| compound | case | method | remark | infrared intensity (per cell, field normal to the surface) [km/mol] |
|---|---|---|---|---|
| a-SiO2 (4.1 OH/nm²) | band of the umbrella of CH3 bonded to O (3 modes per cell) at the reacting site before the step O-H* + O-Hf(OMe)3* → (O)2Hf(OMe)2* + MeOH (earlier: Hf(OMe)4 monomer binds at O-H and loses OMe as MeOH), 1.5 nm² cell | r2SCAN+rVV10 | not checked against measurements; one small patch, and a learned potential made the glass | 1.2 |